* gallium(II) sulfide (R-3m), Co replacing S, 1/14 substitution: r2SCAN+rVV10 unit-cell parameter a 3.577 Å, lattice parameter c 22.17 Å, average distance from the dopant site to its 3 nearest neighbors 2.465 Å, relative change in mean atomic volume -5.264 %
* Ti₃Au₄ (I4/mmm), (100) surface, 6.7 Å thick film: DFT (PBEsol) specific surface energy 2.08 J m⁻²
* Ag₄CuIn (P4/mmm), (110) surface, 6.3 Å thick film: DFT-LDA (remark: doubtful: it includes the strain energy of another functional's geometry) specific surface energy 1.15 J m⁻²
* LaScC (Pmmn), neutral N interstitial, cell size N_atoms = 36: HSE06 hybrid DFT electronic density of states near the Fermi level (within about 0.4 eV) 0.503 states/eV per atom
* SrIr₂Si₂ (P4/nmm), (100) surface, 8.3 Å thick film: r2SCAN meta-GGA electronic density of states near the Fermi level (within about 0.2 eV) 0.542 states/eV per atom
* Ti2NbC2N (I4mm): PET-OMat-S (machine-learned potential) wavenumber of the lowest-lying optical phonon at the Brillouin zone centre (negative if imaginary) 192.5 cm-1
* Ag2ZnSnS3Te (P1), P substituting for Te, 1 in 4: r2SCAN meta-GGA unit-cell parameter a 5.606 Å, b lattice parameter 5.603 Å, lattice parameter c 7.312 Å, average distance from the dopant site to its 4 nearest neighbors 2.433 Å, relative change in mean atomic volume -2.171 %
* Ta3C2 (R-3c), (10-11) surface, 6.7 Å film: r2SCAN meta-GGA electronic density of states near the Fermi level (within about 0.2 eV) 0.575 states/eV per atom
* Ag₄Cu (Cmcm), (001) surface, 6.0 Å thick film: DFT (PBEsol) work function Φ 4.44 eV
* YSc₄ (I4/mmm), (110) surface, 9.3 Å thick film: HSE06 hybrid DFT electronic density of states near the Fermi level (within about 0.2 eV) 1.551 states/eV per atom
* TbNiAl2 (Cmcm): HSE06 hybrid DFT calculated band gap Eg 0.00 eV
* SrAgCuGe₂ (I-4m2): MACE-MPA-0 (machine-learned potential) E_form -0.33 eV per atom
* HfVO₄, slab cut parallel to the (001) plane, film thickness ca. 10 Å, Miller indices {110} in the underlying tetragonal lattice, Se substitution at the outermost O positions: DFT (PBEsol) highest spin moment of any atom 1.446 μB
* WCr₂ (P6₃/mmc): DFT (PBEsol) wavenumber of the lowest-lying optical phonon at the Brillouin zone centre (negative if imaginary) 67.56 cm-1
* CaY₃Bi₄ (P2/c): MACE-MPA-0 (machine-learned potential) wavenumber of the lowest-lying optical phonon at the Brillouin zone centre (negative if imaginary) 38.01 cm-1
* AuAsTe (P2₁/c): r2SCAN meta-GGA E_form -0.01 eV per atom